Computed values

A neutral S vacancy (site 3 of 5) in Pt3SeS5 (space group P3m1) (36-atom cell, from the pure elements) was studied in PET-OMAD-S (machine-learned potential) (remark: doubtful: it includes the strain energy of another functional's geometry), where its ΔEf equals 1.96 eV.

Within r2SCAN+D3(BJ), a neutral Zn vacancy (VZn) in Zn₂Th₃La (space group #42) (24-atom cell) is found to have a N(E) within ~0.4 eV of EF of 1.081 states/eV per atom.

Mg₂GeSiN₄ (space group #7) was studied in rVV10, where its me* equals 0.30 m0.

Within PBE+D3(BJ), a neutral Ga vacancy (Vac_Ga) in VGaTe₄ (space group #10) (24-atom cell, from the pure elements) is found to have a ΔEf of 0.92 eV.